| compound | space group | theory | result |
|---|---|---|---|
| C8H18N12 | P-1, triclinic | r2SCAN+rVV10 | C 2p orbital occupancy per atom 2.6; mean energy of the filled carbon 2p states measured from the valence band edge -5.82 eV; H 1s orbital occupancy per atom 0.6; mean energy of the filled hydrogen 1s states measured from the valence band edge -6.20 eV; N 2p orbital occupancy per atom 3.4; mean energy of the filled nitrogen 2p states measured from the valence band edge -4.81 eV |
| CaZnTeO5 | C2/c, monoclinic | r²SCAN | heat of formation -1.90 eV per atom |
| Sc2RhZn | Pmma | r²SCAN | spectral width of the hyperbolic regime 0.00 eV; absorptive part ε2 of the interband dielectric function averaged from 800 to 2500 nm 34 |
| LaZrIr2Zn intermetallic | I-4m2, tetragonal | r²SCAN | bare Drude plasma energy 3.47 eV; energy of the lowest-lying plasmon 14.02 eV; solar absorptance of an opaque sample 44 %; VLT (10 nm film) 19 %; spectral width of the hyperbolic regime 0.00 eV; absorptive part ε2 of the interband dielectric function averaged from 800 to 2500 nm 37 |
| delafossite CuCoO2 | R-3m | r2SCAN+U | Co quadrupolar coupling constant CQ (absolute value) 3.14 MHz; highest pure quadrupole resonance frequency of cobalt 0.672 MHz; oxygen electric field gradient (Vzz) 1.76 ×10²¹ V/m²; O quadrupolar asymmetry parameter ηQ 0.00; O quadrupolar coupling constant CQ (absolute value) 1.09 MHz; highest pure quadrupole resonance frequency of oxygen 0.328 MHz |
| ThPt2B2C | I4/mmm, tetragonal | r²SCAN | absorption cross section per unit volume of a small sphere in water from 400 to 700 nm 16 μm²/μm³; absorption cross section per unit volume of a small sphere in water from 700 to 1350 nm 9.3 μm²/μm³ |
| ZrTa3Ru4 intermetallic | Pmmm, orthorhombic | r²SCAN | heat of formation -0.43 eV per atom |
| potassium cadmium fluoride (K5CdF8) | I-4, tetragonal | r²SCAN | ρλ product along the least favorable axis 409 ×10⁻¹⁶ Ω m²; degree of transport spin polarisation -100 % |
| Fe2Rh intermetallic | P-3m1, trigonal | r²SCAN | ρλ product along the least favorable axis 21.0 ×10⁻¹⁶ Ω m²; degree of transport spin polarisation 74 % |
| Tl3SbS3 | R3m, rhombohedral | r2SCAN+rVV10 | S 3p orbital occupancy per atom 4.6; mean energy of the filled sulfur 3p states measured from the valence band edge -2.04 eV |
| rubidium neodymium tetraphosphate (RbNdP4O12) | C2/c, monoclinic | r²SCAN | energy spacing of the two uppermost valence bands 0.00 eV |
| La2SF4 | R-3m | r²SCAN | bulk modulus B0 104 GPa |
| thallium lanthanum actinium sulfide (Tl2LaAcS4) | P2/m, monoclinic | r2SCAN+rVV10 | atomic volume 29.8 Å³ per atom |
| SmPuSbI2 | P3m1, trigonal | r2SCAN+rVV10 | μ_Pu (excl. 4f moments) 5.23 Bohr magnetons; μ_Sb (excl. 4f moments) -0.06 Bohr magnetons |
| Ca4SbAs2 | I-42d, tetragonal | r2SCAN+rVV10 | DOS(EF) 0.70 per eV per atom |
| rubidium magnesium manganese oxide (RbMg4Mn6O15) | Im-3m, cubic | r2SCAN+U | bulk modulus B0 127 GPa |
| Ba2Au3 intermetallic | R-3m, rhombohedral | r²SCAN | heat of formation -0.79 eV per atom |
| Cu2AuZn intermetallic | P4/mmm, tetragonal | r²SCAN | total DOS at the Fermi energy calculated with SOC 0.28 per eV per atom |
| cadmium indium selenide (Cd3In2Se6) | R3, rhombohedral | r2SCAN+rVV10 | energy above the ground-state hull 21 meV per atom; cohesive energy per atom 3.01 eV per atom; mass density 5.46 g/cm³ |
| ZrTi3 intermetallic | Pmm2, orthorhombic | r²SCAN | average Bader volume of Zr 22.9 Å³; average Bader volume of Ti 17.6 Å³ |
| BiFeSbO6 | P312, trigonal | r2SCAN+U | reflectivity for light of wavelength 450 nm 17 %; reflectivity for light of wavelength 550 nm 17 %; reflectivity for light of wavelength 633 nm 12 %; reflectivity for light of wavelength 650 nm 11 % |
| ZrGeTe4 | Cmc2_1, orthorhombic | r2SCAN+rVV10 shifted to the HSE06 gap | refractive index n along [100] at λ = 589 nm 4.02; refractive index along the b axis at 589 nm 3.75; refractive index at 589 nm for light polarized along c 4.67 |
| manganese gold telluride (MnAu3Te4) | P-43m, cubic | r2SCAN+rVV10 | ⟨q_Bader⟩(Mn) 1.03 e; ⟨q_Bader⟩(Au) -0.41 e; ⟨q_Bader⟩(Te) 0.05 e |
| SiAsPo3 | R-3, rhombohedral | r2SCAN+rVV10 | total DOS at the Fermi energy calculated with SOC 0.00 per eV per atom |